Task: estimate the r2SCAN+rVV10 result for Ga2Br4ICl (Cm).
Answer: theoretical minimum direct energy gap 2.552 eV

Q: What does CAM-B3LYP give for chalcopyrite-type CuPN2 (biaxially strained by -2.4% in the (110) plane)?
A: The theoretical minimum direct energy gap is 6.892 eV.